{"formula": "an O vacancy with added Cl near the interface of amorphous SiO2 on amorphous InGaZnO4 (model 2)", "case": "2.3 Å into the amorphous InGaZnO4 from interface 1", "xc": "DFT-r2SCAN", "remark": "one site in one model; not checked against measurements", "E_bind of Cl (isolated-atom reference, positive = stable against loss of the atom), same charge +1 with and without the atom [eV]": 3.86}